Simulation summary

| Formula | Space group | Case | Method | Remark | E_f [eV] |
|---|---|---|---|---|---|
| RbKAl2F8 | Cmmm | neutral F vacancy (site 3 of 3), 24-atom cell, from the pure elements | PBEsol | - | 6.54 |
| Pb3ZrTi2O9 | Pm | neutral Zr-on-Pb antisite (4-fold site), 30-atom cell, from the pure elements | revPBE | doubtful: it includes the strain energy of another functional's geometry | -2.47 |